DFT results

gaseous HfCp(OMe)3⁺, doublet, cation of: (cyclopentadienyl)trimethoxohafnium | ωB97X-D3(BJ) | O-Hf-O bond angle (min.) 108 deg | largest O–Hf–O bond angle 111 deg